Computed values

crystal & space group & case & method & remark & result \\
\hline
amorphous HfO2 and amorphous SiO2 between TiN(001) electrodes with 1.7 more O per nm² & - & Ti atom (bonded to 1 F at 1.98 Å and 5 N at 2.03 to 2.22 Å; bonded to the added F; in the electrode's outer plane against the amorphous HfO2) at interstitial F (1.8 Å into the amorphous HfO2 from the electrode's outer plane) in a stack & r²SCAN & one small model of the interface; includes a wider rearrangement of the stack & Bader charge of Ti (ground state) 1.94 e \\
aqueous substitution reaction between H3PO4 and Ta(O)(OH)2(OTa(O)(OH)2) yielding Ta(O)(OH)2(OP(O)(OH)2) and Ta(O)(OH)3 & - & 1 M in pure H2O, no dissociation, no explicit solvent waters & ωB97M-V/C-PCM//B3LYP-D4 & checked against only a few measurements & Gibbs energy of reaction at 25 °C 9.5 kJ/mol \\
the gas-phase ion-pair formation e⁻ + GeCl3(OSiMe3) → GeCl2(OSiMe3)⁺ + Cl⁻ + e⁻ & - & - & r2SCAN-D4//ωB97X-D3(BJ) & not checked against measurements & thermochemical threshold energy at 0 K 8.06 eV \\
a-SiO2 with an OH site density of 4.1 sites/nm² & - & reaction O-H* + RuCp2 → O-Ru(C5H5)* + CpH (RuCp2 = bis(cyclopentadienyl)ruthenium) at a full inhibitor layer of butylphosphonic acid (bound by BuPO3H2 + OH* → PC4H10O3* + H2O; 3.4 per nm²), less one molecule per cell,, 1.45 nm² periodic slab model & optB88-vdW//r2SCAN+rVV10 & not checked against measurements; an unconfirmed saddle; one patch of a glass that a learned potential made; the slab has a lower form & transition-state energy (relative to the separated reactants) 0.97 eV; activation barrier (from the adsorbed state) 2.23 eV; shift of the transition-state energy by the inhibitor (inhibited less uninhibited surface, each at its best site) 0.72 eV \\
one hydrogen atom introduced into the amorphous Ti35Si22N43 structure & - & averaged over the simulated samples & r2SCAN on a learned potential's geometries & a learned potential made the glass; too high, as those sites weren't relaxed in DFT & median energy of its other sites above the most stable 1.27 eV \\
gas-phase reaction e + TaF3(NH2) → TaF2(NH2) + F⁺ + 2e & - & - & r2SCAN-D4//ωB97X-D3(BJ) & not checked against measurements & thermochemical threshold energy at 0 K 23.55 eV \\
amorphous Al2O3 with 7.2 OH per nm², carrying the product of Ru(dmbd)(CO)3 → Ru(dmbd)(CO)2* + CO & - & H2 adsorbed, 1.11 nm² cell & transition-state theory on r2SCAN+rVV10 & not checked against measurements; one patch of a glass that a learned potential made; the slab has a lower form & Arrhenius activation energy of molecular desorption (250 °C) 0.01 eV; log10 of the prefactor of molecular desorption in s⁻¹ (250 °C) 12.5; log10 of the rate constant of molecular desorption in s⁻¹ (150 °C) 12.4; log10 of the rate constant of molecular desorption in s⁻¹ (250 °C) 12.4; log10 of the rate constant of molecular desorption in s⁻¹ (350 °C) 12.4; log10 of the rate constant of molecular desorption in s⁻¹ (450 °C) 12.4 \\
amorphous In-Ga-Zn oxide (In:Ga:Zn = 5:1:3) & - & In atom (bonded to 5 O; to 6 O without the defect; 2.68 Å from the defect) at an O vacancy (charge 0; the missing O was bonded to 2 In and 2 Zn; nearest metals Zn at 1.7 Å, Zn at 1.8 Å, In at 2.4 Å, In at 2.7 Å and Zn at 2.7 Å) & HSE06 on r2SCAN geometries & such values missed their lab check, which had only other elements; a learned potential made the glass; the sign means little, as η is near 1 & quadrupole coupling C_Q of ¹¹⁵In -228 MHz \\
gas-phase reaction Te(SiMe3)2 → Te(SiMe3) + SiMe3 & - & - & CCSD(T)//PBE0-D3(BJ) & spin-orbit coupling is treated only roughly & bond dissociation enthalpy at 298 K 291.4 kJ/mol \\
elementary step MoO2F2* + Zn* → MoO2F* + ZnF* on Mo(110) & - & - & harmonic transition-state theory on RPBE//rev-vdW-DF2 & the saddle is only one stage's, and another may be higher; a lower path, on which other bonds change too, may exist; the barrier may be too low, as DFT didn't follow the whole path; DFT didn't follow the whole path & log10 of the forward rate constant in s⁻¹ (200 °C, per site at unit coverages) 6.9; log10 of the forward rate constant in s⁻¹ (300 °C, per site at unit coverages) 8.1; log10 of the forward rate constant in s⁻¹ (400 °C, per site at unit coverages) 9.0; log10 of the backward rate constant in s⁻¹ (300 °C, per site at unit coverages) 7.9 \\
a shorted capacitor of polar (Pca21) Hf0.5Zr0.5O2 (001) between Ta(001) electrodes & - & 8 cation planes thick, ordered alloy, bcc Ta strained to fit the film, abrupt single-domain model, polarization counted from cubic fluorite, at the interface that the polarization points toward & r2SCAN+rVV10 & not checked against measurements; the film reconstructed here & areal density of contacts from the film's O to the electrode's Ta 13.3 per nm²; shortest length of contacts from the film's O to the electrode's Ta 2.05 Å; mean length of contacts from the film's O to the electrode's Ta 2.18 Å; areal density of contacts from the film's Zr to the electrode's Ta 17.0 per nm²; shortest length of contacts from the film's Zr to the electrode's Ta 2.90 Å; mean length of contacts from the film's Zr to the electrode's Ta 3.51 Å \\
beta-Ga2O3 & C2/m & Ca on Ga's site, on the 4i site with 6 O neighbours at a mean 2.00 Å & r2SCAN with HSE06 band edges & a further charge may be stable; this method missed its lab check & highest stable charge 0.00 e; lowest stable charge -1 e \\
(NH2 + H)/AlN(10-10) (one Al-NH2 bond per top Al, one N-H bond per top N) & - & Al atom (in C2H5Al; bonded to C, and to 3 N of the surface) of the adsorbed product of the step N-H* + N-AlEt2* → (N)2AlEt* + C2H6 (earlier: AlEt3 monomer binds at N-H and loses Et as C2H6), adsorbate coverage of 1.08 per nm² & r2SCAN ΔSCF on r2SCAN+rVV10 geometries & its lab check passed, but had no case like this; the product may have lower forms & core-level Al 2p3/2 binding-energy shift (relative to the substrate's own line) 0.03 eV; initial-state part of the Al 2p3/2 shift (relative to the substrate's own line) -0.25 eV; final-state (screening) part of the Al 2p3/2 shift (relative to the substrate's own line) 0.28 eV \\
anatase TiO2 with 1 Y for Ti and 1 Cl for O in 8 formula units & - & lowest arrangement found, stress-free & HSE06 on r2SCAN+rVV10 geometries & the same calculation in r2SCAN+rVV10 missed its lab check; these methods wrongly put other TiO2 phases below rutile & energy relative to the rutile phase 70.7 meV per formula unit \\
γ2-Zn13Co & - & - & r2SCAN+rVV10//rev-vdW-DF2 & not checked against measurements & harmonic free energy of formation at 200 °C -0.041 eV/atom; harmonic free energy of formation at 300 °C -0.039 eV/atom; harmonic free energy of formation at 400 °C -0.037 eV/atom \\
rock-salt MgO & - & S replacing O (S_O), net magnetization 0 μB (q = +4), 1 μB (q = +3) & HISS & a lower electronic state was found; one charge is never the lowest (negative U); an unsure charge correction; one vibration describes it poorly; such values missed their lab check & Huang Rhys factor (charge +4, from the geometry of charge +3) 86; effective phonon energy (charge +4, along the +4/+3 configuration coordinate) 42 meV; Huang Rhys factor (charge +3, from the geometry of charge +4) 110; effective phonon energy (charge +3, along the +4/+3 configuration coordinate) 26 meV; emission width at 0 K (electron capture at charge +4) 0.65 eV \\
wurtzite BeO & P63mc, No. 186 & oxygen divacancy (V_O–V_O), lowest formation energy configuration for each q & DD-r2SCAN & not checked against measurements & transition level above valence band (+2/+1) 5.06 eV; pressure coefficient of the transition level's height above the valence band (+2/+1) -22 meV/GPa; pressure coefficient of the transition level's depth below the conduction band (+2/+1) 73 meV/GPa \\
polar Pca2_1 HfO2(111) slab between the N faces of two WN(0001) electrodes shorted together & - & single-domain film of 6 cation layers, sharp interfaces, WN (NiAs structure) strained to the film lattice, P relative to cubic fluorite & r2SCAN+rVV10 & this method missed its lab check; the electrode is strained by up to 5.0%; an electrode reconstructed; includes any change in the interface's bonding & change in the electron barrier on polarization switching (pointing away from the electrode minus toward it) -0.86 eV; change in the electron barrier on polarization switching (pointing away from the electrode minus toward it, scaled to a thick film) -0.66 eV; effective screening length -0.092 Å \\
gas-phase reaction SiH3Br → SiH3 + Br & - & - & PBE0-D3(BJ) & not checked against measurements & reaction enthalpy at 298 K 376.2 kJ/mol; reaction entropy at 298 K and 1 bar 129 J/(mol K) \\
monoclinic HfO2 & - & B interstitial (B_i), net magnetization 1 μB (q = 0), 0 μB (q = -1) & HISS & one charge is never the lowest (negative U); one vibration describes it poorly; such values missed their lab check & Huang Rhys factor (charge 0, from the geometry of charge -1) 29; effective phonon energy (charge 0, along the 0/-1 configuration coordinate) 55 meV; Huang Rhys factor (charge -1, from the geometry of charge 0) 36; effective phonon energy (charge -1, along the 0/-1 configuration coordinate) 31 meV \\
F-transfer step from adsorbed SiF(CH3)2 to the Ru(0001) surface, SiF(CH3)2* → Si(CH3)2* + F* & - & - & r2SCAN+rVV10//rev-vdW-DF2 & not checked against measurements & reaction energy (each species adsorbed separately) 0.57 eV \\
vacant O site in amorphous In–Ga–Zn oxide (In:Ga:Zn = 2:1:3) & - & O environment 3In + 1Zn, 4-site mean & HSE & a learned potential made the glass; not checked against measurements & lowest single-hop barrier (charge +2, the vacancy moves) 0.57 eV \\
protolytic equilibrium [Ta(C4H4O6)(OH)3(H2O)] ⇌ H⁺ + [Ta(C4H3O6)(OH)3]⁻ + H2O in aqueous medium & - & ligand, in any protonation state: L-tartrate & LC-ωPBE-D3(BJ)/SMD//B3LYP-D4 with no outer waters and a literature proton hydration energy & the same calculation in ωB97M-V/SMD missed its lab check; the method's mean absolute error on like measurements is 4.1 log units & pKa at 25 °C 0.5 \\
gas-phase dissociation MoMeF3⁻ → MoF3 + CH3⁻ & - & - & ωB97M-V//ωB97X-D3(BJ) & not checked against measurements & dissociation energy at 0 K 3.55 eV \\